Task: estimate the DD-PBE0 on HSE06 geometries result for a substitutional O impurity at the N site paired with the B vacancy in cubic BN (charge 0, spin 1, about C3v symmetry, nucleus: B with 4 N at 1.52 to 1.58 Å, 1.52 Å from the atom with the most spin, mean of 6 alike).
Answer: isotropic ¹¹B hyperfine coupling a -7.05 MHz, axial ¹¹B hyperfine coupling b (A∥ = a + 2b) 1.42 MHz, quadrupole coupling eQVzz/h of ¹¹B -0.43 MHz and net spin on the atom (in its Voronoi cell) -0.002 electrons